Simulation summary

Compound & Symmetry & Theory & Result \\
\hline
C$_{3}$H$_{6}$N$_{4}$O & P2$_{1}$/c, No. 14 & r²SCAN+rVV10 & energy above hull 299 meV/atom; cohesive energy 4.34 eV/atom; density 1.55 g/cm³ \\
Sn$_{2}$TiCa$_{2}$O$_{8}$ & C2/m, No. 12 & r2SCAN meta-GGA & quadrupole coupling size (Ti) 21.4 MHz; highest NQR line (Ti) 4.29 MHz; field gradient Vzz (Sn) 6.83 ×10²¹ V/m²; field gradient's asymmetry (Sn) 0.04 \\